Computed values

DFT-r2SCAN run on NiLaAs2 (P4/nmm), (1 0 0)-oriented surface, 5.9 Å thick finished: mean distance to the nearest neighbour = 2.597 Å, distance between the film's outermost nuclei = 4.175 Å, shortest distance between two atoms = 2.257 Å